{"formula": "AlCd2KS4", "sg": "I-42m, tetragonal", "xc": "hybrid DFT (HSE06)", "mean electron mass [m_e]": 0.21}